Computed values

| formula | space group | system | functional | result |
|---|---|---|---|---|
| monoclinic zirconium(IV) oxide | - | -1.2% uniaxial strain along [010] | rigid-ion Morse (force field) | strain energy 1.281 meV/atom; σ (uniaxial, tension positive) -2.364 GPa |
| AlB₄Mo | P6/mmm | -2.4% uniaxial strain along [1-100] | PBEsol+DMFT | largest long-lived d-shell local moment in the paramagnetic state 0.129 μ_B; largest instantaneous d-shell magnetic moment 1.709 μ_B; quasiparticle mass enhancement 1.079 |
| AgAlAu₂ | P4/mmm | - | r2SCAN | a-axis length 3.100 Å; c-axis length 6.942 Å; density ρ 13.16 g/cm3; mean distance to the closest neighbouring atom 2.739 Å |
| Ag₂Au₂Ca₂GeSi₃ | C2 | - | PBEsol | density of states within about 0.4 eV of the Fermi energy 0.291 states/eV per atom; highest Γ-point phonon frequency of the simulation cell 450.0 cm^-1; energy relative to the composition-weighted average of CaAuAgGe₂ and CaAuAgSi₂ in their I4̄m2 forms -0.115 meV/atom |